At the r²SCAN shifted to the HSE06 gap level, Al1 H6 K1 Na2 [R3, rhombohedral] shows an onset of direct absorption at 1 per μm of 4.70 eV, a calculated onset above band gap of 0.84 eV, an onset of direct absorption at 10 per μm of 5.09 eV, a direct absorption at 589 nm of 0.00 per μm and an efficiency of an ideal solar cell 0.5 μm thick by direct absorption of 0.0 %.

According to r²SCAN shifted to the HSE06 gap + SOC, Ba1 Cs1 O4 Pa1 [I4mm, tetragonal] has an onset of direct absorption at 1 per μm of 5.05 eV, a calculated onset above band gap of 0.40 eV, an onset of direct absorption at 10 per μm of 5.94 eV, a direct absorption at 589 nm of 0.00 per μm and an efficiency of an ideal solar cell 0.5 μm thick by direct absorption of 0.0 %.

According to r²SCAN+U shifted to the HSE06 gap, Fr3Ni2F7 [I4/mmm] has an onset of direct absorption at 1 per μm of 6.31 eV, a calculated onset above band gap of 0.41 eV, an onset of direct absorption at 10 per μm of 6.45 eV, a direct absorption at 589 nm of 0.00 per μm and an efficiency of an ideal solar cell 0.5 μm thick by direct absorption of 0.0 %.

According to r²SCAN+rVV10 shifted to the HSE06 gap, RbPu2Cl7 [Cmmm] has an onset of direct absorption at 1 per μm of 3.61 eV, a calculated onset above band gap of 0.17 eV, an onset of direct absorption at 10 per μm of 5.59 eV, a direct absorption at 589 nm of 0.00 per μm and an efficiency of an ideal solar cell 0.5 μm thick by direct absorption of 0.7 %.

According to r²SCAN shifted to the HSE06 gap, Ca2 Cs2 O9 Si3 [Pc, monoclinic] has an onset of direct absorption at 1 per μm of 6.69 eV, a calculated onset above band gap of 0.69 eV, an onset of direct absorption at 10 per μm of 7.58 eV, a direct absorption at 589 nm of 0.00 per μm and an efficiency of an ideal solar cell 0.5 μm thick by direct absorption of 0.0 %.

At the r²SCAN+U shifted to the HSE06 gap level, Fe1 Lu1 O6 Po1 [P-31c, trigonal] shows an onset of direct absorption at 1 per μm of 3.01 eV, a calculated onset above band gap of 0.30 eV, an onset of direct absorption at 10 per μm of 3.25 eV, a direct absorption at 589 nm of 0.00 per μm and an efficiency of an ideal solar cell 0.5 μm thick by direct absorption of 4.4 %.

At the r²SCAN shifted to the HSE06 gap level, B2 Ca1 O6 Sr2 [C2/m, monoclinic] shows an onset of direct absorption at 1 per μm of 6.86 eV, a calculated onset above band gap of 1.17 eV, an onset of direct absorption at 10 per μm of 7.44 eV, a direct absorption at 589 nm of 0.00 per μm and an efficiency of an ideal solar cell 0.5 μm thick by direct absorption of 0.0 %.

According to r²SCAN shifted to the HSE06 gap + SOC, BaPb2BrF5 [P4/nmm] has an onset of direct absorption at 1 per μm of 4.23 eV, a calculated onset above band gap of 0.25 eV, an onset of direct absorption at 10 per μm of 4.58 eV, a direct absorption at 589 nm of 0.00 per μm and an efficiency of an ideal solar cell 0.5 μm thick by direct absorption of 0.0 %.